First-principles data

compound & space group & method & remark & energy of mixing ΔE$_{mix}$ (reference states: Ag$_{2}$HgSnSe$_{4}$ and Ag$_{2}$HgSnS$_{4}$, both in space group Pmn21) [meV per atom] \\
\hline
Ag$_{4}$Hg$_{2}$Sn$_{2}$Se$_{3}$S$_{5}$ & #1 & B1WC & doubtful: it includes the strain energy of another functional's geometry & 0.171 \\